{"compound": "Mo3TaS7Te", "space_group": "P3m1", "system": "neutral missing Mo atom (site 3 of 3), 36-atom supercell, referenced to the pure elements", "method": "PET-OMAD-S (machine-learned potential)", "remark": "doubtful: it includes the strain energy of another functional's geometry", "defect formation energy [eV]": 6.40}
{"compound": "InZn2Y2", "space_group": "P4/mbm", "system": "neutral In-on-Y antisite defect, 30-atom supercell, referenced to the pure elements", "method": "DFT (PBEsol)", "defect formation energy [eV]": 1.00}
{"compound": "Rh2Ru4NbTa", "space_group": "Pmm2", "system": "neutral missing Ru atom (site 4 of 4), 32-atom supercell, referenced to the pure elements", "method": "DFT (LDA)", "remark": "doubtful: it includes the strain energy of another functional's geometry", "defect formation energy [eV]": 2.67}
{"compound": "InAuY", "space_group": "P31m", "system": "neutral missing Au atom (next to 6 In and 3 Y), 27-atom supercell, referenced to the pure elements", "method": "r²SCAN+SOC", "remark": "doubtful: it includes the strain energy of another functional's geometry", "defect formation energy [eV]": 1.80}
{"compound": "Sc8CS4", "space_group": "R-3m", "system": "neutral missing S atom (site 2 of 2), 26-atom supercell, referenced to the pure elements", "method": "MACE-MPA-0 (machine-learned potential)", "defect formation energy [eV]": 4.12}
{"compound": "Ga7P6Sb", "space_group": "R3m", "system": "neutral missing P atom (site 4 of 6), 42-atom supercell, referenced to the pure elements", "method": "r²SCAN+D3(BJ)", "defect formation energy [eV]": 3.91}
{"compound": "Al2W3Zr3C4", "space_group": "P-3m1", "system": "neutral missing Al atom, 48-atom supercell, referenced to the pure elements", "method": "PET-MAD-S 1.6 (machine-learned potential)", "defect formation energy [eV]": 2.97}
{"compound": "Sn3InAg12", "space_group": "P4/mmm", "system": "neutral missing Sn atom (site 2 of 2), 32-atom supercell, referenced to the pure elements", "method": "DFT (PBEsol)", "defect formation energy [eV]": 0.97}